Simulation summary

According to r2SCAN+rVV10, a top Ti atom (originally bonded to 5 O) carrying 4 hfac (the surface has 4 H on its O atoms) on bare rutile TiO2(110) (1.15 nm² cell) (remark: crowded by its periodic images; sensitive to the slab's thickness) has a Bader charge of the Ti atom of 2.37 e, a total ligand charge by Bader partitioning of -2.69 e, an outward displacement of the Ti atom of 3.45 Å, a bond length from the Ti atom to its nearest bonded surface atom of 1.82 Å and a number of bonds still linking the Ti atom to the surface of 1.